DFT results

FeMn2Ni9 (P-3m1) | r2SCAN | ρ 8.682 g cm⁻³ | average nearest-neighbor distance 2.488 angstrom | lattice constant a 5.003 angstrom | cell length c 6.124 angstrom | average Fe-site bond length (12 nearest neighbors) 2.492 angstrom
GeO8SnZr2 (Cmmm) | r2SCAN | ρ 5.871 g cm⁻³ | average nearest-neighbor distance 1.980 angstrom | lattice constant a 6.674 angstrom | lattice parameter b 6.756 angstrom | cell length c 6.295 angstrom | average Zr-site bond length (6 nearest neighbors) 2.092 angstrom
Na2SrMgBi2 (P-4m2) | HSE06 | ρ 4.584 g cm⁻³ | average nearest-neighbor distance 3.188 angstrom | lattice constant a 5.075 angstrom | cell length c 8.101 angstrom | average Na-site bond length (13 nearest neighbors) 3.885 angstrom
Hf2Ru3Zr (P4/mmm) | r2SCAN | ρ 12.23 g cm⁻³ | average nearest-neighbor distance 2.802 angstrom | lattice constant a 3.240 angstrom | cell length c 9.719 angstrom | average Hf-site bond length (8 nearest neighbors) 2.800 angstrom
Ba2GeSe4 (Ama2) | r2SCAN | ρ 4.780 g cm⁻³ | average nearest-neighbor distance 2.595 angstrom | lattice constant a 10.72 angstrom | lattice parameter b 11.06 angstrom | cell length c 7.770 angstrom | average Ba-site bond length (8 nearest neighbors) 3.454 angstrom
TlAlPAs (R3m) | r2SCAN | ρ 5.575 g cm⁻³ | average nearest-neighbor distance 2.483 angstrom | lattice constant a 4.140 angstrom | cell length c 40.60 angstrom | average Tl-site bond length (4 nearest neighbors) 2.592 angstrom
Au2GeS3 (Cc) | PBEsol | ρ 7.217 g cm⁻³ | average nearest-neighbor distance 2.278 angstrom | lattice constant a 6.743 angstrom | lattice parameter b 11.95 angstrom | cell length c 6.669 angstrom | lattice angle β of the conventional cell 105.3 °
RuSn (Pm-3m) | r2SCAN | ρ 11.06 g cm⁻³ | average nearest-neighbor distance 2.778 angstrom | lattice constant a 3.208 angstrom | average Sn-site bond length (8 nearest neighbors) 2.778 angstrom
Ag2NaO9Ta3 (P-3m1) | r2SCAN | ρ 8.293 g cm⁻³ | average nearest-neighbor distance 2.139 angstrom | lattice constant a 5.591 angstrom | cell length c 6.847 angstrom | average Ag-site bond length (12 nearest neighbors) 2.800 angstrom
BrCa2F3 (Pn-3m) | r2SCAN | ρ 3.253 g cm⁻³ | average nearest-neighbor distance 2.620 angstrom | lattice constant a 6.051 angstrom | average distance d_avg from F to the 4 nearest atoms 2.620 angstrom | average distance d_avg from Br to the 4 nearest atoms 2.620 angstrom
CaSn2Te3 (Immm) | PBEsol | ρ 5.809 g cm⁻³ | average nearest-neighbor distance 3.146 angstrom | lattice constant a 4.460 angstrom | lattice parameter b 6.293 angstrom | cell length c 13.45 angstrom | average Sn-site bond length (6 nearest neighbors) 3.155 angstrom
Ag3LaSi (I4mm) | PBEsol | ρ 7.946 g cm⁻³ | average nearest-neighbor distance 2.644 angstrom | lattice constant a 4.369 angstrom | cell length c 10.74 angstrom | average Si-site bond length (5 nearest neighbors) 2.505 angstrom
tetragonal SrZrO3 (I4/mcm) | r2SCAN | ρ 5.412 g cm⁻³ | average nearest-neighbor distance 2.196 angstrom | lattice constant a 5.771 angstrom | cell length c 8.358 angstrom | average distance d_avg from Sr to the 12 nearest atoms 2.922 angstrom; vs observed: density 5.3 g/cm³ (tetragonal perovskite, 1173 K, theoretical density), a = 5.85, c = 8.295 Å (tetragonal, high-temperature form, above 900 C)
CMo3NRu (Imm2) | r2SCAN | ρ 9.511 g cm⁻³ | average nearest-neighbor distance 2.085 angstrom | lattice constant a 4.193 angstrom | lattice parameter b 4.206 angstrom | cell length c 8.216 angstrom | average Ru-site bond length (3 nearest neighbors) 2.100 angstrom
CsK2Nb3O9 (P3m1) | r2SCAN | ρ 5.118 g cm⁻³ | average nearest-neighbor distance 2.065 angstrom | lattice constant a 5.782 angstrom | cell length c 7.104 angstrom | average distance d_avg from K to the 12 nearest atoms 2.887 angstrom | average distance d_avg from Cs to the 12 nearest atoms 2.917 angstrom
Ba3Br2N4Sr (P1) | r2SCAN | ρ 4.943 g cm⁻³ | average nearest-neighbor distance 2.181 angstrom | lattice constant a 4.298 angstrom | lattice parameter b 7.169 angstrom | cell length c 8.239 angstrom | average Br-site bond length (6 nearest neighbors) 3.395 angstrom
KAlSeTe (I212121) | r2SCAN | ρ 3.461 g cm⁻³ | average nearest-neighbor distance 2.688 angstrom | lattice constant a 7.302 angstrom | lattice parameter b 7.627 angstrom | cell length c 9.394 angstrom | average K-site bond length (4 nearest neighbors) 3.378 angstrom
CaCdMgSi2 (I-4m2) | r2SCAN | ρ 3.645 g cm⁻³ | average nearest-neighbor distance 2.688 angstrom | lattice constant a 4.373 angstrom | cell length c 11.10 angstrom | average Cd-site bond length (8 nearest neighbors) 2.900 angstrom
In2AlAs3 (Cmc21) | r2SCAN | ρ 5.045 g cm⁻³ | average nearest-neighbor distance 2.516 angstrom | lattice constant a 12.60 angstrom | lattice parameter b 7.280 angstrom | cell length c 6.907 angstrom | mean first-shell distance at the As site 2.460 angstrom
CP3Zr4 (Pm-3m) | r2SCAN | ρ 5.661 g cm⁻³ | average nearest-neighbor distance 2.583 angstrom | lattice constant a 5.165 angstrom | average distance d_avg from C to the 6 nearest atoms 2.583 angstrom | average distance d_avg from P to the 6 nearest atoms 2.583 angstrom
AlS2Se2W (Cmmm) | r2SCAN | ρ 5.792 g cm⁻³ | average nearest-neighbor distance 2.396 angstrom | lattice constant a 7.872 angstrom | lattice parameter b 9.058 angstrom | cell length c 3.481 angstrom | average distance d_avg from S to the 3 nearest atoms 2.347 angstrom
niobium ditelluride (P6_3/mmc) | r2SCAN+D3(BJ) | ρ 7.268 g cm⁻³ | average nearest-neighbor distance 2.795 angstrom | lattice constant a 3.692 angstrom | cell length c 26.95 angstrom | average Te-site bond length (3 nearest neighbors) 2.795 angstrom; vs observed: NbTe2 (hexagonal): density 7.6 g/cm³ (298 K)
NiCu3 (Pm-3m) | r2SCAN | ρ 9.297 g cm⁻³ | average nearest-neighbor distance 2.506 angstrom | lattice constant a 3.545 angstrom | average Cu-site bond length (12 nearest neighbors) 2.506 angstrom
Ti3Ni3GeSi2 (P-62m) | r2SCAN | ρ 6.253 g cm⁻³ | average nearest-neighbor distance 2.413 angstrom | lattice constant a 6.093 angstrom | cell length c 3.704 angstrom | average Ni-site bond length (12 nearest neighbors) 2.660 angstrom
Ba2MgSe6SrZn2 (C2/m) | r2SCAN | ρ 4.924 g cm⁻³ | average nearest-neighbor distance 2.676 angstrom | lattice constant a 14.10 angstrom | lattice parameter b 4.219 angstrom | cell length c 11.25 angstrom | lattice angle β of the conventional cell 92.85 °
MgSnTe (F-43m) | PBEsol | ρ 4.765 g cm⁻³ | average nearest-neighbor distance 3.129 angstrom | lattice constant a 7.226 angstrom | average Sn-site bond length (8 nearest neighbors) 3.129 angstrom
CdHgTe4Zn2 (P-42m) | r2SCAN | ρ 6.226 g cm⁻³ | average nearest-neighbor distance 2.707 angstrom | lattice constant a 6.311 angstrom | cell length c 6.390 angstrom | average Te-site bond length (4 nearest neighbors) 2.746 angstrom
BaCdCl6Sr (Imm2) | r2SCAN | ρ 3.605 g cm⁻³ | average nearest-neighbor distance 2.864 angstrom | lattice constant a 5.101 angstrom | lattice parameter b 6.993 angstrom | cell length c 14.21 angstrom | mean first-shell distance at the Cl site 3.243 angstrom
MgSe4Y2 (R-3m) | r2SCAN+D3(BJ) | ρ 4.108 g cm⁻³ | average nearest-neighbor distance 2.693 angstrom | lattice constant a 4.540 angstrom | cell length c 35.19 angstrom | average Y-site bond length (4 nearest neighbors) 2.703 angstrom
Mo3NbTa2 (Amm2) | r2SCAN | ρ 12.32 g cm⁻³ | average nearest-neighbor distance 2.732 angstrom | lattice constant a 3.214 angstrom | lattice parameter b 4.604 angstrom | cell length c 13.53 angstrom | mean first-shell distance at the Ta site 2.912 angstrom
Bi4Mg3ZnZr4 (I4mm) | r2SCAN | ρ 7.677 g cm⁻³ | average nearest-neighbor distance 2.954 angstrom | lattice constant a 6.220 angstrom | cell length c 14.97 angstrom | average distance d_avg from Mg to the 9 nearest atoms 3.133 angstrom | average distance d_avg from Zn to the 9 nearest atoms 3.054 angstrom
PdV (Pmma) | PBEsol | ρ 9.579 g cm⁻³ | average nearest-neighbor distance 2.643 angstrom | lattice constant a 4.322 angstrom | lattice parameter b 2.652 angstrom | cell length c 4.760 angstrom | average Pd-site bond length (12 nearest neighbors) 2.686 angstrom